{"compound": "hydroxylated tetragonal SrTiO3(001), SrO-ended, with 3.3 OH that bridge two Sr and 3.3 lattice OH per nm²", "system": "etch step *Sr + *OH + HF(g) + NH3(g) → *Sr-F + H2O(g) + NH3(g) (HF turning OH into H2O, with NH3 as the proton's relay, with its F going to Sr), A = 1.21 nm² per surface cell", "method": "r²SCAN+rVV10", "remark": "the saddle covers only a later part of the step; the saddle may be that of another motion; the surface is metastable, as it has a lower form", "interatomic Sr-F distance in the activated complex (bond made by the reaction) [Å]": 2.35, "interatomic N-H distance in the activated complex (bond made by the reaction) [Å]": 1.14, "interatomic O-H distance in the activated complex (bond made by the reaction) [Å]": 1.52, "F-H separation at the saddle point (bond broken in the reaction) [Å]": 1.30, "N-H separation at the saddle point (bond broken in the reaction) [Å]": 1.10, "r‡(O-Sr), shorter of two cleaved bonds [Å]": 2.48}